Simulation summary

monoclinic ordered In0.2Al0.8As0.4Sb0.6 (space group Cm, No. 8), Sb_As[0] center (site 2 of 2), 30-atom supercell, referenced to the pure elements by optB86b-vdW (remark: doubtful: it includes the strain energy of another functional's geometry) -> E_f 0.67 eV
monoclinic V5Se2S2 (space group C2/m, No. 12), neutral vanadium-on-selenium antisite, 27-atom supercell, referenced to the pure elements by PET-OMat-S (machine-learned potential) -> E_f 2.91 eV
orthorhombic ordered Ta0.75Nb0.25P (space group Imm2, No. 44), V_Nb[0] center, 32-atom supercell, referenced to the pure elements by r2SCAN -> E_f 4.83 eV
MgV2O2F8, v_V[0] center in a sheet, 26-atom supercell, referenced to the pure elements by PBEsol -> E_f 15.36 eV